Simulation summary

Q: What does an optimally tuned hybrid (PBE-based, with a spin-orbit correction) give for Hf$_{3}$ZrO$_{8}$ (P1)?
A: The computed band gap indirectness (E$_{dir}$ − E$_{g}$) from the optimally tuned hybrid is 0.29 eV.